First-principles data

* a-Hf$_{0.7}$Y$_{0.3}$O$_{1.85}$ on top of GaN: r²SCAN (remark: a learned potential made the glass) insulator density 7.863 g cm⁻³, electronic dielectric constant of the gate insulator 4.006